CaPd2Si2 (I4/mmm) (crystal structure from r2SCAN) was studied in LAK + Boltzmann transport with a constant mean free path (remark: the same calculation in r2SCAN missed its lab check; a component's sign depends on the scattering that is assumed), where its weak-field ordinary Hall coefficient at 295 K with the magnetic field along the a axis equals 0.477 ×10⁻¹⁰ m³/C, its R_H (ordinary, B → 0, B ∥ c, T = 295 K, negative if electron-like) equals 0.539 ×10⁻¹⁰ m³/C and its directionally averaged low-field Hall coefficient R_0 at T = 295 K equals 0.497 ×10⁻¹⁰ m³/C. Within r2SCAN + Boltzmann transport with a constant mean free path, FeSi-type PdGa (crystal structure from r2SCAN) (remark: this method missed its lab check) is found to have a normal Hall coefficient at 295 K (low field, negative for n-type conduction) of 6.02 ×10⁻¹⁰ m³/C. Within RPBE + Boltzmann transport with electron-phonon scattering, auricupride (Cu3Au) (remark: the same calculation in r2SCAN missed its lab check on Hall coefficients for a constant mean free path) is found to have a normal Hall coefficient at 295 K (low field, negative for n-type conduction) of 0.440 ×10⁻¹⁰ m³/C and a μ_Hall (T = 295 K, e-ph scattering only) of 13 cm2/V·s. ε-NiIn (P6/mmm) (r2SCAN structure) was studied in LAK + Boltzmann transport with a constant relaxation time (remark: the same calculation in r2SCAN missed its lab check on Hall coefficients for a constant mean free path; so anisotropic that a polycrystal's value can lie far from the mean), where its weak-field ordinary Hall coefficient at 295 K with the magnetic field along the a axis equals 2.12 ×10⁻¹⁰ m³/C, its R_H (ordinary, B → 0, B ∥ c, T = 295 K, negative if electron-like) equals -5.99 ×10⁻¹⁰ m³/C and its directionally averaged low-field Hall coefficient R_0 at T = 295 K equals -0.583 ×10⁻¹⁰ m³/C. Ni3Sb (Pmmn) (r2SCAN structure, axes a < c < b) was studied in r2SCAN + Boltzmann transport with a constant mean free path (remark: this method missed its lab check; the bands' parts of the mean Hall coefficient nearly cancel, so unequal scattering could change even its sign), where its weak-field ordinary Hall coefficient at 295 K with the magnetic field along the a axis equals 0.747 ×10⁻¹⁰ m³/C, its weak-field ordinary Hall coefficient at 295 K with the magnetic field along the b axis equals -0.500 ×10⁻¹⁰ m³/C, its R_H (ordinary, B → 0, B ∥ c, T = 295 K, negative if electron-like) equals 0.160 ×10⁻¹⁰ m³/C and its directionally averaged low-field Hall coefficient R_0 at T = 295 K equals 0.135 ×10⁻¹⁰ m³/C. AgCdSb (F-43m) (crystal structure from r2SCAN) was studied in LAK + Boltzmann transport with a constant relaxation time (remark: the same calculation in r2SCAN missed its lab check on Hall coefficients for a constant mean free path; without dispersion, so weakly bound layers or chains may lie too far apart; the mean Hall coefficient's sign depends on the scattering that is assumed), where its normal Hall coefficient at 295 K (low field, negative for n-type conduction) equals -3.19 ×10⁻¹⁰ m³/C. Within LAK + Boltzmann transport with a constant relaxation time, BaMg4Si3 (P4/mmm) (r2SCAN structure) (remark: the same calculation in r2SCAN missed its lab check on Hall coefficients for a constant mean free path; its Fermi surface is small, so slight doping could change this greatly) is found to have a weak-field ordinary Hall coefficient at 295 K with the magnetic field along the a axis of 153 ×10⁻¹⁰ m³/C, a R_H (ordinary, B → 0, B ∥ c, T = 295 K, negative if electron-like) of -243 ×10⁻¹⁰ m³/C and a directionally averaged low-field Hall coefficient R_0 at T = 295 K of 21.1 ×10⁻¹⁰ m³/C. Within HSE06 + Boltzmann transport with a constant relaxation time, Sc2Pt (Pnma) (DFT-r2SCAN optimised structure, b_0 < a_0 < c_0) (remark: the same calculation in r2SCAN missed its lab check on Hall coefficients for a constant mean free path; so anisotropic that a polycrystal's value can lie far from the mean) is found to have a weak-field ordinary Hall coefficient at 295 K with the magnetic field along the a axis of -3.43 ×10⁻¹⁰ m³/C, a weak-field ordinary Hall coefficient at 295 K with the magnetic field along the b axis of 8.03 ×10⁻¹⁰ m³/C, a R_H (ordinary, B → 0, B ∥ c, T = 295 K, negative if electron-like) of -1.09 ×10⁻¹⁰ m³/C and a directionally averaged low-field Hall coefficient R_0 at T = 295 K of 1.17 ×10⁻¹⁰ m³/C. AuCu3-type MgPd3 (crystal structure from r2SCAN) was studied in PBEsol + Boltzmann transport with a constant relaxation time (remark: the same calculation in r2SCAN missed its lab check on Hall coefficients for a constant mean free path), where its normal Hall coefficient at 295 K (low field, negative for n-type conduction) equals -1.48 ×10⁻¹⁰ m³/C. body-centered cubic tantalum (crystal structure from r2SCAN) was studied in HSE06 + Boltzmann transport with a constant mean free path (remark: the same calculation in r2SCAN missed its lab check), where its normal Hall coefficient at 295 K (low field, negative for n-type conduction) equals 0.949 ×10⁻¹⁰ m³/C. LiSn (P2/m) (DFT-r2SCAN optimised structure, b_0 < a_0 < c_0) was studied in r2SCAN + Boltzmann transport with a constant mean free path (remark: this method missed its lab check; the bands' parts of the mean Hall coefficient nearly cancel, so unequal scattering could change even its sign; so anisotropic that a polycrystal's value can lie far from the mean), where its directionally averaged low-field Hall coefficient R_0 at T = 295 K equals 1.06 ×10⁻¹⁰ m³/C. Heusler ScNi2Ga (crystal structure from r2SCAN) was studied in r2SCAN + SOC + Boltzmann transport with a constant relaxation time (remark: the same calculation in r2SCAN missed its lab check on Hall coefficients for a constant mean free path), where its normal Hall coefficient at 295 K (low field, negative for n-type conduction) equals 0.853 ×10⁻¹⁰ m³/C. B32 LiGa (crystal structure from r2SCAN) was studied in HSE06 + Boltzmann transport with a constant mean free path (remark: the same calculation in r2SCAN missed its lab check; may not be converged), where its normal Hall coefficient at 295 K (low field, negative for n-type conduction) equals 21.0 ×10⁻¹⁰ m³/C. Within HSE06 + Boltzmann transport with a constant mean free path, ZrGeSb (P4/nmm) (crystal structure from r2SCAN) (remark: the same calculation in r2SCAN missed its lab check; a component's sign depends on the scattering that is assumed; so anisotropic that a polycrystal's value can lie far from the mean) is found to have a weak-field ordinary Hall coefficient at 295 K with the magnetic field along the a axis of 3.70 ×10⁻¹⁰ m³/C, a R_H (ordinary, B → 0, B ∥ c, T = 295 K, negative if electron-like) of 3.93 ×10⁻¹⁰ m³/C and a directionally averaged low-field Hall coefficient R_0 at T = 295 K of 3.78 ×10⁻¹⁰ m³/C. Within r2SCAN + SOC + Boltzmann transport with a constant relaxation time, Hf2Ge (I4/mcm) (crystal structure from r2SCAN) (remark: the same calculation in r2SCAN missed its lab check on Hall coefficients for a constant mean free path; so anisotropic that a polycrystal's value can lie far from the mean) is found to have a weak-field ordinary Hall coefficient at 295 K with the magnetic field along the a axis of 3.05 ×10⁻¹⁰ m³/C, a R_H (ordinary, B → 0, B ∥ c, T = 295 K, negative if electron-like) of 20.6 ×10⁻¹⁰ m³/C and a directionally averaged low-field Hall coefficient R_0 at T = 295 K of 8.90 ×10⁻¹⁰ m³/C. Within r2SCAN + SOC + Boltzmann transport with a constant mean free path, Hf5Rh2In4 (Pbam) (r2SCAN cell and atomic positions, with b > a > c) (remark: the same calculation in r2SCAN missed its lab check; the mean Hall coefficient's sign depends on the scattering that is assumed; may not be converged; so anisotropic that a polycrystal's value can lie far from the mean) is found to have a weak-field ordinary Hall coefficient at 295 K with the magnetic field along the a axis of -5.89 ×10⁻¹⁰ m³/C, a weak-field ordinary Hall coefficient at 295 K with the magnetic field along the b axis of -4.96 ×10⁻¹⁰ m³/C, a R_H (ordinary, B → 0, B ∥ c, T = 295 K, negative if electron-like) of -3.28 ×10⁻¹⁰ m³/C and a directionally averaged low-field Hall coefficient R_0 at T = 295 K of -4.71 ×10⁻¹⁰ m³/C. CaNi2Si (P6_3/mmc) (crystal structure from r2SCAN) was studied in PBEsol + Boltzmann transport with a constant relaxation time (remark: the same calculation in r2SCAN missed its lab check on Hall coefficients for a constant mean free path; so anisotropic that a polycrystal's value can lie far from the mean), where its weak-field ordinary Hall coefficient at 295 K with the magnetic field along the a axis equals -0.721 ×10⁻¹⁰ m³/C, its R_H (ordinary, B → 0, B ∥ c, T = 295 K, negative if electron-like) equals 0.626 ×10⁻¹⁰ m³/C and its directionally averaged low-field Hall coefficient R_0 at T = 295 K equals -0.272 ×10⁻¹⁰ m³/C. Within r2SCAN + SOC + Boltzmann transport with a constant mean free path, PtTl2 (I4/mcm) (crystal structure from r2SCAN) (remark: the same calculation in r2SCAN missed its lab check; a component's sign depends on the scattering that is assumed) is found to have a weak-field ordinary Hall coefficient at 295 K with the magnetic field along the a axis of -1.89 ×10⁻¹⁰ m³/C, a R_H (ordinary, B → 0, B ∥ c, T = 295 K, negative if electron-like) of -4.94 ×10⁻¹⁰ m³/C and a directionally averaged low-field Hall coefficient R_0 at T = 295 K of -2.91 ×10⁻¹⁰ m³/C. SrPd4B (Pnma) (DFT-r2SCAN optimised structure, b_0 < a_0 < c_0) was studied in LAK + Boltzmann transport with a constant mean free path (remark: the same calculation in r2SCAN missed its lab check; the mean Hall coefficient's sign depends on the scattering that is assumed; so anisotropic that a polycrystal's value can lie far from the mean), where its weak-field ordinary Hall coefficient at 295 K with the magnetic field along the a axis equals 8.37 ×10⁻¹⁰ m³/C, its weak-field ordinary Hall coefficient at 295 K with the magnetic field along the b axis equals -3.07 ×10⁻¹⁰ m³/C, its R_H (ordinary, B → 0, B ∥ c, T = 295 K, negative if electron-like) equals -7.02 ×10⁻¹⁰ m³/C and its directionally averaged low-field Hall coefficient R_0 at T = 295 K equals -0.574 ×10⁻¹⁰ m³/C. Within r2SCAN + Boltzmann transport with a constant mean free path, La4Si4I3 (C2/m) (r2SCAN structure, axes b < c < a) (remark: this method missed its lab check; without dispersion, so weakly bound layers or chains may lie too far apart; may not be converged; the bands' parts of the mean Hall coefficient nearly cancel, so unequal scattering could change even its sign; so anisotropic that a polycrystal's value can lie far from the mean; numerically unsure, as it hardly conducts in one direction) is found to have a directionally averaged low-field Hall coefficient R_0 at T = 295 K of -13.1 ×10⁻¹⁰ m³/C. CsCl-type YAl was studied in PBEsol + Boltzmann transport with electron-phonon scattering (remark: the same calculation in r2SCAN missed its lab check on Hall coefficients for a constant mean free path; the phonons aren't converged), where its normal Hall coefficient at 295 K (low field, negative for n-type conduction) equals -4.47 ×10⁻¹⁰ m³/C and its μ_Hall (T = 295 K, e-ph scattering only) equals 22 cm2/V·s. SrCu2Ga (R-3m) (r2SCAN structure) was studied in r2SCAN + SOC + Boltzmann transport with a constant mean free path (remark: the same calculation in r2SCAN missed its lab check; the mean Hall coefficient's sign depends on the scattering that is assumed; so anisotropic that a polycrystal's value can lie far from the mean), where its weak-field ordinary Hall coefficient at 295 K with the magnetic field along the a axis equals 0.621 ×10⁻¹⁰ m³/C, its R_H (ordinary, B → 0, B ∥ c, T = 295 K, negative if electron-like) equals 2.17 ×10⁻¹⁰ m³/C and its directionally averaged low-field Hall coefficient R_0 at T = 295 K equals 1.14 ×10⁻¹⁰ m³/C. Within r2SCAN + Boltzmann transport with a constant relaxation time, B2 TiBe (crystal structure from r2SCAN) (remark: this method missed its lab check on Hall coefficients for a constant mean free path) is found to have a normal Hall coefficient at 295 K (low field, negative for n-type conduction) of 6.80 ×10⁻¹⁰ m³/C. Within r2SCAN + Boltzmann transport with a constant mean free path, Zr5Al4 (P6_3/mcm) (crystal structure from r2SCAN) (remark: this method missed its lab check; so anisotropic that a polycrystal's value can lie far from the mean) is found to have a weak-field ordinary Hall coefficient at 295 K with the magnetic field along the a axis of -0.818 ×10⁻¹⁰ m³/C, a R_H (ordinary, B → 0, B ∥ c, T = 295 K, negative if electron-like) of 12.2 ×10⁻¹⁰ m³/C and a directionally averaged low-field Hall coefficient R_0 at T = 295 K of 3.52 ×10⁻¹⁰ m³/C.